Simulation summary

At the r2SCAN+SOC level, a neutral $\mathrm{Vac_{Se}}$ center (site 1 of 3) in Mg$_3$Zn$_5$S$_5$Se$_3$ (No. 156) (pure-element reservoirs, 64-atom supercell) (remark: doubtful: it includes the strain energy of another functional's geometry) shows an E$_f$ of 3.84 eV. At the MACE-MPA-0 (machine-learned potential) level, a neutral vacant Ni site in Y2IrNiAl (Imm2) (30-atom supercell, referenced to the pure elements) shows an E$_f$ of 1.80 eV. At the MS0 level, a neutral $\mathrm{Vac_{Cr}}$ center in CeCr$_4$Mn$_3$O$_{12}$ (No. 204) (pure-element reservoirs, 40-atom supercell) (remark: not the ground state; doubtful: it includes the strain energy of another functional's geometry) shows an E$_f$ of 5.12 eV. At the PET-MAD-S 1.6 (machine-learned potential) level, a neutral $\mathrm{Vac_{Sc}}$ center (6-fold site) in Sc$_5$CSe$_4$ (No. 87) (pure-element reservoirs, 30-atom supercell) shows an E$_f$ of 2.05 eV. At the SCAN+rVV10 level, a neutral $\mathrm{Zr_{Hf}}$ center (next to 6 N) in Hf$_2$Zr$_3$C$_2$N$_3$ (No. 8) (pure-element reservoirs, 30-atom supercell) (remark: doubtful: it includes the strain energy of another functional's geometry) shows an E$_f$ of -0.09 eV. According to rev-vdW-DF2, a neutral $\mathrm{Vac_{Ir}}$ center in Ir$_2$PdSi$_2$ (No. 127) (pure-element reservoirs, 40-atom supercell) (remark: doubtful: it includes the strain energy of another functional's geometry) has an E$_f$ of 0.93 eV. According to BEEF-vdW, a neutral $\mathrm{Vac_{Sc}}$ center in Sc$_3$Pd$_2$Zn$_3$ (No. 189) (pure-element reservoirs, 24-atom supercell) (remark: doubtful: it includes the strain energy of another functional's geometry) has an E$_f$ of 1.91 eV. At the MS-B86bl level, a neutral $\mathrm{O_{i}}$ center in Y$_8$As$_4$PSe$_3$ (No. 166) (pure-element reservoirs, 32-atom supercell) (remark: doubtful: it includes the strain energy of another functional's geometry) shows an E$_f$ of -2.74 eV.